Calculated properties

optB88-vdW//rev-vdW-DF2 predicts that Al(C2H5)3Cl* on Al/Co-terminated CoAl(110) (remark: the same calculation in rev-vdW-DF2 missed its lab check) has a formation energy (against Al(s), CH4(g), HCl(g) and H2(g)) of 1.48 eV.

LAK on r2SCAN geometries predicts that an O atom (bonded to 2 In and 1 Ga; 2.58 Å from the defect) at an O vacancy holding two H (charge 0; as two H on metals; the missing O was bonded to 2 In, 1 Ga and 1 Zn; nearest metals In at 2.1 Å, In at 2.1 Å, Ga at 2.3 Å, Zn at 2.8 Å and Ga at 3.3 Å) in amorphous In-Ga-Zn oxide (In:Ga:Zn = 3:1:2) (remark: such values missed their lab check; a learned potential made the glass; includes a lasting rearrangement of the glass) has a quadrupole coupling C_Q of ¹⁷O of 5.10 MHz.